Simulation summary

With r2SCAN, we obtain for Ra2Ga2O5 in Pbca a net magnetic moment μ of 0.00 μB per atom.
Calculations on monoclinic Cd2Te3O9 in P21/c with r²SCAN+rVV10 yield a ΔHf of -1.25 eV per atom.